First-principles data

Q: What does r2SCAN+rVV10 on r2SCAN geometries give for an added Ir atom in a-ZrSiO4 (total charge +3, E_F halfway between the band edges, sample mean over cells with the metal at each cell's lowest-energy site) (remark: not checked against measurements; a learned potential made the glass)?
A: The heat of solution relative to bulk Ir is 4.06 eV and the insertion energy relative to an isolated Ir atom is -3.51 eV.

Task: estimate the r2SCAN ΔSCF on r2SCAN+rVV10 geometries result for a surface O atom (bonded to Si, and to Hf of the adsorbate; 0.3 Å below the adsorbate-free surface's top heavy atom) beside the adsorbed product of the step O-Hf(NEtMe)3* + H2S → O-Hf(NEtMe)2(SH)* + HNEtMe (earlier: Hf(NEtMe)4 binds at O-H and loses NEtMe as HNEtMe) on α-cristobalite SiO2(101) with 4.9 single silanols per nm² (coverage 0.61 per nm²) (remark: its lab check passed, but had no case like this; the product may have lower forms).
Answer: O 1s binding energy (referenced to the vacuum level of the adsorbate-free surface, calibrated to one measured line) 536.38 eV, ΔBE(O 1s) vs. the substrate peak -1.60 eV, O 1s core-level shift excluding final-state screening, relative to the same line of the substrate -0.90 eV and final-state relaxation term in BE(O 1s) − BE(substrate O 1s) -0.70 eV

Task: estimate the DD-PBE0 on HSE06 geometries result for the O-Si pair (O_i–Si_Zr) in monoclinic zirconium dioxide (charge -1, spin 1/2, about C1 symmetry, nucleus: Zr with 7 O at 2.08 to 2.21 Å, 3.28 Å from the atom with the most spin) (remark: this charge is never the stable one; the isotropic part lacks core polarization).
Answer: b(⁹¹Zr) (axial hf coupling, A∥ = a + 2b) -0.75 MHz

Task: estimate the RPBE on r2SCAN geometries result for the recoil ejection of Al from the surface of (111) surface of aluminum, initially bare, with 7.3 oxygen atoms added per square nanometer (outward normal kick, Al site with 8 Al-Al and 2 Al-O bonds to the surface, 0.70 Å down from the uppermost atom, 0.83 nm² surface cell at 0 K) (remark: the same calculation in r2SCAN missed its lab check on differences between elements' cohesive energies).
Answer: unrelaxed removal energy of neutral Al (all atoms fixed) 5.27 eV

Q: What does r2SCAN-D4//ωB97X-D3(BJ) give for gaseous As(SMe)3 (name: tris(methanethiolato)arsine) (remark: not checked against measurements)?
A: The VIE is 8.04 eV, the adiabatic ionization energy is 7.79 eV, the electron affinity E(optimized neutral) − E(optimized anion) is 0.56 eV and the anion VDE is 1.61 eV.

Task: estimate the rev-vdW-DF2 result for an ordered monolayer of the sulfonic acid C6H6O3S (R-SO3H → RSO3* + H*, R = phenyl, H* on a surface anion) on pristine (110) surface of rutile GeO2 (Γ = 2.8 molecules nm⁻², 1/cell) (remark: this kind of calculation missed its lab check; sensitive to the slab's thickness; such tilts were far too large).
Answer: off-normal tilt of the molecular chains 47 deg

Task: estimate the optB86b-vdW on r2SCAN geometries result for Zr substituting for Si (Zr_Si) in tantalum disilicide (P6_222, no. 180) (remark: not checked against measurements).
Answer: Zr impurity formation energy, referenced to bulk Zr and bulk Si 1.85 eV

Q: What does DD-r2SCAN give for Pt substituting for Zn (Pt_Zn) in B4 zinc oxide (net spin moment: 1 μB for charge +1, 0 μB for charge 0) (remark: the spin is unsure)?
A: The ΔQ (+1/0) is 3.50 amu^½ Å and the largest single-atom relaxation between charge states +1 and 0 is 0.35 Å.

Q: What does HISS give for In_Al defect near the interface between amorphous Al2O3 and the amorphous InGaZnO4 beneath it (1.4 Å into the amorphous Al2O3 from interface 2, at a site bonded to 4 O, Fermi level at the VBM of amorphous InGaZnO4, against tetragonal In and fcc Al) (remark: one site in one model; a hybrid's energy for a metal is a doubtful reference; not checked against measurements)?
A: The E_form(q = 0) is 4.59 eV.

Q: What does HISS give for the Zr-La pair (Zr_Hf–La_Hf) in baddeleyite-type hafnia (net spin moment: 1 μB for charge 0, 0 μB for charge -1) (remark: the host also self-traps holes; such barriers missed their lab check, and real ones can be far lower)?
A: The height of the crossing point above the initial-state minimum in the configuration coordinate diagram, hole capture at q = -1 is 0.00 eV and the Marcus-theory energy barrier to hole capture, initial charge -1 is 0.02 eV.

Q: What does LAK on r2SCAN geometries give for an O vacancy holding one H (charge 0; as H on metal; the missing O was bonded to 2 In and 1 Ga; nearest metals Ga at 1.6 Å, In at 1.7 Å, Ga at 3.3 Å, In at 3.4 Å and Zn at 3.5 Å) in amorphous In-Ga-Zn oxide (In:Ga:Zn = 2:1:2) (remark: not checked against measurements; a learned potential made the glass; it may ionize in a larger cell; this form is never the stable one in HSE06)?
A: The root-mean-square width of the entire electron spin resonance spectrum arising from indium, gallium and hydrogen hyperfine interactions is 676.0 mT, the residual In, Ga and H hyperfine-induced ESR width without the dominant nucleus (SD of the full spectrum about its centre) is 11.2 mT and the spin participation ratio (as a fraction of a cell of about 160 atoms) is 0.029.

Q: What does HSE06 ΔSCF give for an O atom (bonded to 1 Ga at 1.94 Å, 2 In at 2.20 to 2.24 Å and 1 Hf at 2.37 Å; 4.3 Å from the defect's centre; 1.1 Å into the amorphous In3GaZn2O8 from the interface) at an O vacancy (charge +2; 0.5 Å into the amorphous In3GaZn2O8 from the interface) in a stack of amorphous HfO2 on amorphous In3GaZn2O8 (remark: atoms' shifts narrowly missed their lab check; one small model of the interface; includes a wider rearrangement of the stack)?
A: The O 1s binding energy shift relative to the average inside the defect-free amorphous In3GaZn2O8 is 0.73 eV.

Q: What does DFT (r2SCAN) give for Zn diffusing by the vacancy mechanism in trimolybdenum silicide (Pm-3n, no. 223) (occupying the Mo lattice site, associated with a missing Mo atom) (remark: not checked against measurements; an upper bound; activation energies built on it missed their lab check)?
A: The E_m (3D) is 2.49 eV and the energy of the highest solute–vacancy exchange transition state above the lowest-energy solute–vacancy pair is 1.04 eV.

Q: What does PBEsol on HSE06 geometries give for N on O's site next to Sb on Sn's site in rutile SnO2 (P42/mnm) (charge +1, spin 1/2, about Cs symmetry, nucleus: O with 3 Sn at 2.06 to 2.08 Å, 2.94 Å from the atom with the most spin, mean of 2 alike)?
A: The isotropic hyperfine interaction with the oxygen-17 nucleus is -0.38 MHz, the anisotropic part b of the ¹⁷O hyperfine interaction (A∥ = a_iso + 2b) is -3.58 MHz, the ¹⁷O C_Q is 6.32 MHz and the site spin magnetisation (Voronoi-cell integration) is 0.020 electrons.

Task: estimate the r2SCAN molecular dynamics result for the Al primary knock-on atom (PKA) in aluminum oxide (corundum, CN = 6 (O), 190 atoms, 0 K, PKA direction [0.22 -0.47 0.25 1], 41° off a PKA-to-ligand vector, impact parameter b = 0.7 Å to Al 2.6 Å ahead).
Answer: greatest distance of the primary recoil atom from its original site for an initial kinetic energy of 4.8 eV 0.62 Å, greatest distance of the primary recoil atom from its original site for an initial kinetic energy of 8.29 eV 0.79 Å, greatest distance of the primary recoil atom from its original site for an initial kinetic energy of 14.3 eV 1.01 Å, greatest distance of the primary recoil atom from its original site for an initial kinetic energy of 17.2 eV 1.10 Å, greatest distance of the primary recoil atom from its original site for an initial kinetic energy of 20.6 eV 1.20 Å and greatest distance of the primary recoil atom from its original site for an initial kinetic energy of 24.8 eV 1.31 Å

Task: estimate the optB88-vdW//rev-vdW-DF2 result for cleavage of Si2Cl6* into SiCl2SiCl3* + Cl* on a CoSi2(111) slab terminated by Si and pre-covered by 1.3 diisopropylacetamidinate per nm² (1.49 nm² cell, iPr-amd: N,N'-diisopropylacetamidinate) (remark: the same calculation in rev-vdW-DF2 missed its lab check on clean surfaces' barriers; the clean surface's cell may differ in width).
Answer: ΔE_TS relative to the clean surface (gas-phase reference for both) -0.43 eV